First-principles data

DFT (r2SCAN) predicts that CaPd<sub>12</sub>Sn<sub>3</sub> (P4/mmm) has a mean Bader charge (Ca) of 1.33 e, a mean Bader charge (Pd) of -0.33 e and a mean Bader charge (Sn) of 0.88 e.
r2SCAN+rVV10 predicts that C<sub>12</sub>H<sub>12</sub>Eu<sub>2</sub>O<sub>16</sub> (P-1) has a mean Bader charge (Eu) of 2.23 e, a mean Bader charge (H) of 0.46 e, a mean Bader charge (C) of 0.85 e and a mean Bader charge (O) of -1.26 e.
r2SCAN+rVV10 predicts that Ra<sub>3</sub>ThS<sub>7</sub> (Imm2) has a mean Bader charge (Ra) of 1.51 e, a mean Bader charge (Th) of 2.36 e and a mean Bader charge (S) of -0.99 e.
DFT (r2SCAN) gives Ca<sub>3</sub>Pd<sub>5</sub>Al<sub>6</sub> (Pmmn) a mean Bader charge (Ca) of 1.37 e, a mean Bader charge (Pd) of -2.34 e and a mean Bader charge (Al) of 1.26 e.
DFT (r2SCAN) predicts that Eu<sub>3</sub>TiO<sub>6</sub> (Cmc2<sub>1</sub>) has a mean Bader charge (Eu) of 1.94 e, a mean Bader charge (Ti) of 2.17 e and a mean Bader charge (O) of -1.33 e.
DFT (r2SCAN) predicts that Ca<sub>6</sub>EuO(PO<sub>4</sub>)<sub>4</sub> (R-3m) has a mean Bader charge (Ca) of 1.63 e, a mean Bader charge (Eu) of 1.72 e, a mean Bader charge (P) of 3.87 e and a mean Bader charge (O) of -1.59 e.
r2SCAN+rVV10 predicts that C20H20AgF6N4Sb (I-4) has a mean Bader charge (Ag) of 0.61 e, a mean Bader charge (Sb) of 3.39 e, a mean Bader charge (C) of 0.19 e, a mean Bader charge (N) of -1.31 e, a mean Bader charge (H) of 0.09 e and a mean Bader charge (F) of -0.73 e.
DFT (r2SCAN) predicts that Ba2PdH6 (Cmce) has a mean Bader charge (Ba) of 1.47 e, a mean Bader charge (Pd) of -0.09 e and a mean Bader charge (H) of -0.47 e.
r2SCAN+U gives Sr3Co2O5Cl2 (Imm2) a mean Bader charge (Sr) of 1.61 e, a mean Bader charge (Co) of 1.64 e, a mean Bader charge (O) of -1.30 e and a mean Bader charge (Cl) of -0.81 e.
DFT (r2SCAN) gives CoPd<sub>8</sub>Zn<sub>2</sub> (C2/m) a mean Bader charge (Co) of 0.58 e, a mean Bader charge (Pd) of -0.21 e and a mean Bader charge (Zn) of 0.54 e.
DFT (r2SCAN) predicts that Mg<sub>6</sub>RhAg (I4/mmm) has a mean Bader charge (Mg) of 0.92 e, a mean Bader charge (Rh) of -3.67 e and a mean Bader charge (Ag) of -1.82 e.
DFT (r2SCAN) predicts that Rb<sub>3</sub>Ca<sub>2</sub>Cl<sub>2</sub>F<sub>5</sub> (I4/mmm) has a mean Bader charge (Rb) of 0.88 e, a mean Bader charge (Ca) of 1.65 e, a mean Bader charge (Cl) of -0.83 e and a mean Bader charge (F) of -0.86 e.
DFT (r2SCAN) predicts that Sr2Pd3Al4Si (P-4m2) has a mean Bader charge (Sr) of 1.37 e, a mean Bader charge (Pd) of -2.23 e, a mean Bader charge (Al) of 1.38 e and a mean Bader charge (Si) of -1.59 e.
DFT (r2SCAN) gives Hf6NiGe2 (P-62m) a mean Bader charge (Hf) of 0.98 e, a mean Bader charge (Ni) of -2.11 e and a mean Bader charge (Ge) of -1.88 e.
r2SCAN+rVV10 predicts that C<sub>16</sub>H<sub>14</sub>F<sub>6</sub>N<sub>4</sub>O<sub>6</sub>S<sub>2</sub>Te<sub>2</sub> (P-1) has a mean Bader charge (F) of -0.67 e.
DFT (r2SCAN) predicts that Ca<sub>6</sub>Pd<sub>2</sub>Si (P-62m) has a mean Bader charge (Ca) of 1.27 e, a mean Bader charge (Pd) of -2.45 e and a mean Bader charge (Si) of -2.70 e.